Calculated properties

A neutral vacancy on the phosphorus sublattice (VP) (site 2 of 2) in In5 P3 Sb2 (space group C2, No. 5) (40-atom cell, from the pure elements) was studied in HSE06 (remark: doubtful: it includes the strain energy of another functional's geometry), where its E_f equals 2.41 eV. A neutral vacancy on the rubidium sublattice (VRb) in Fe1 Rb1 Se2 (space group C2/c, No. 15) (32-atom cell, from the pure elements) was studied in r²SCAN+rVV10 (remark: doubtful: it includes the strain energy of another functional's geometry), where its E_f equals 3.64 eV.